DFT results

Compound; Symmetry; Functional; Shear elastic modulus [GPa]; Young's modulus E [GPa]
KBaPb2Hf2TiTaS12; P1; r²SCAN; 28; 74
ZnTiN2; P3m1; GGA-PBEsol; 58; 160
triclinic cesium orthotitanate (Cs₄TiO₄); P1̄; r²SCAN; 10; 26
cubic MgPtSn; F4̄3m; r²SCAN; 36; 96
SrCaV4O8; C2; r2SCAN+U; 101; 255
hexagonal Mo₂Si₃As₃SeS₃; P6̄; r2SCAN+D4; 19; 50
rhombohedral Ag₃Au₃Sn₁₀P₁₂; R3m; r2SCAN+rVV10; 31; 81
tetragonal ordered Ga₀.₇₅Al₀.₂₅Sb₀.₅As₀.₅; P4̄m2; r2SCAN+rVV10; 39; 98